Simulation summary

Ni₁₂PdFe₃ (P4/mmm, No. 123)
functional: optB88-vdW
density of states within about 0.4 eV of the Fermi level: 1.034 states/eV per atom
spin polarisation near the Fermi level: -53.78 %
largest spin moment on one atom: 2.825 μB

Hf2Pd3Si4 (P-3m1), on the lattice of Hf2Ni3Si4
functional: DFT (PBEsol)
reflectance at 589 nm: 45.22 %
refractive index at 589 nm: 3.424
extinction coefficient at 589 nm: 2.330
refractive index at 193 nm: 1.633
extinction coefficient at 193 nm: 1.997

AgNiB₂F₈ (P-3m1, No. 164)
functional: DFT (PBEsol)
magnetic moment: 0.10 μB per atom

Cu₆Co₃TiZr₂ (Fmmm, No. 69), biaxially strained by +1.6% in the (001) plane, cell otherwise fixed
functional: DFT (PBEsol)
density of states within about 0.4 eV of the Fermi level: 0.396 states/eV per atom
energy relative to the unstrained cell: 7.401 meV/atom
mean in-plane stress, positive in tension: 5.546 GPa

TaFe2B4 (Immm)
functional: WC
remark: doubtful: it includes the strain energy of another functional's geometry
formation energy: -0.55 eV per atom

Sc4SiGe3 (Cm)
functional: hybrid DFT (HSE06)
volume: 18.7 Å³ per atom

NaHgTe (C2/m)
functional: hybrid DFT (HSE06)
remark: doubtful: it relaxed to a cell whose proportions differ from the given one's by over 8%
theoretical smallest direct gap: 1.835 eV
hole mass (harmonic mean over directions): 0.361 m_e

Al₈AgNi₆Rh (Cmmm, No. 65)
functional: PET-OMat-S (machine-learned potential)
lowest optical phonon at the zone centre (negative if imaginary): 74.78 cm⁻¹

Ni₉Pt (P-6m2, No. 187), ISPIN = 1
functional: DFT (PBEsol)
energy relative to the ferromagnetic start: 61.08 meV per Ni atom

ordered Ge₀.₅Sn₀.₅STe (P-3m1, No. 164)
functional: vdW-DF2
density of states within about 0.2 eV of the Fermi level: 0.658 states/eV per atom

TiMo2S8 (P-3m1), on the lattice of ZrMo2S8
functional: r2SCAN+D3(BJ)
theoretical smallest direct gap: 0.436 eV

TiCoAl2 (P4/mmm)
functional: DFT (PBEsol)
remark: without LO-TO splitting
highest zone-center phonon: 362 cm⁻¹

RuZr₂Si₃ (P6₃/mmc, No. 194)
functional: hybrid DFT (HSE06)
theoretical band gap: 0.00 eV

FeMoV (P4/nmm, No. 129)
functional: MACE-MPA-0 (machine-learned potential)
bulk modulus: 263 GPa

Cu₂Y₃GdO₈ (Amm2, No. 38), under uniaxial strain of -2% in the [010] direction
functional: DFT (PBEsol)
magnetic moment: 0.50 μB per atom

nickel diselenide (Pbca, No. 61)
functional: DFT (LDA)
remark: doubtful: it includes the strain energy of another functional's geometry
formation energy: -0.25 eV per atom
experimental value: NiSe2 (Pa-3): formation enthalpy -115.5 kJ/mol (298.15 K, direct reaction calorimetry)

ordered ZrSe₀.₅S₀.₅ (P-3m1, No. 164)
functional: DFT (r2SCAN)
volume: 18.8 Å³ per atom

LaNiO3 (R-3c)
functional: DFT (r2SCAN)
lattice constant a: 5.430 Å
lattice constant c: 13.07 Å
density: 7.331 g/cm³
mean distance to the nearest neighbour: 2.033 Å
shortest distance from Ni to another atom: 1.925 Å
experimental value: a = 5.452, c = 13.157 Å (rhombohedral perovskite), density 7.219 g/cm³ (rhombohedral)

TiCdSi₂O₇ (C2, No. 5)
functional: DFT (r2SCAN)
remark: doubtful
electron effective mass: 2.30 electron masses

In₅Ag₈Ni (Amm2, No. 38), -1.5% (001) biaxial strain
functional: DFT (r2SCAN)
lattice constant a: 4.534 Å
lattice constant b: 3.063 Å
lattice constant c: 36.98 Å
density: 9.672 g/cm³
mean distance to the nearest neighbour: 2.837 Å
shortest distance from Ni to its first shell of neighbours: 2.859 Å

Sc4AsSe3 (Cmmm)
functional: DFT (LDA)
density of states within about 0.2 eV of the Fermi level: 0.510 states/eV per atom

RuHfGe (P-6m2, No. 187)
functional: hybrid DFT (HSE06)
theoretical band gap: 0.00 eV

Mg2Cr2O7 (C2/m), spins up-up-down
functional: DFT (LDA)
magnetic moment: 0.06 μB per atom

TiHf₂GeO₈ (Cmmm, No. 65)
functional: hybrid DFT (HSE06)
theoretical band gap: 3.37 eV

Au₂Rh₆Ta (Immm, No. 71)
functional: DFT (r2SCAN)
volume: 14.9 Å³ per atom

ordered Ta₀.₂₅Nb₀.₇₅B (Pm-3m, No. 221), under uniaxial strain of +1.6% in the [110] direction
functional: WC
density of states within about 0.2 eV of the Fermi level: 0.224 states/eV per atom

K2Cu2CrTe4 (C2/m)
functional: PET-OMat-S (machine-learned potential)
remark: without LO-TO splitting
highest zone-center phonon: 208 cm⁻¹

CdZnCsBO₃Cl₂ (R3, No. 146), at a pressure of 1.5 GPa
functional: mBJ
theoretical band gap: 5.50 eV

Au₅Cr (Cmmm, No. 65), under uniaxial strain of -1.2% in the [010] direction
functional: PBEsol+DMFT
theoretical band gap: 0.00 eV

BiInCs₂I₆ (R3, No. 146), shear strain of +0.75% between the [1-100] and [0001] directions
functional: hybrid DFT (HSE06)
theoretical band gap: 0.79 eV

AgPd₂ (I4/mmm, No. 139)
functional: DFT (PBEsol)
elastic Debye temperature: 296.8 K

Au₄AgBa₂Sb₃ (P-4m2, No. 115)
functional: BEEF-vdW
remark: doubtful: it includes the strain energy of another functional's geometry
formation energy: -0.55 eV per atom